{"compound": "Sc8As4S3", "space_group": "C2/m, #12", "system": "substitutional In impurity at the Sc site (In_{Sc}) (next to 3 As and 2 S), 12.5% In substitution", "method": "HSE06", "density of states within about 0.4 eV of the Fermi energy [states/eV per atom]": 0.276}
{"compound": "Mg2Pd8Zn", "space_group": "Cmmm, #65", "system": "substitutional Li impurity at the Mg site (Li_{Mg}), substitution level 1/6", "method": "HSE06", "density of states within about 0.4 eV of the Fermi energy [states/eV per atom]": 0.539}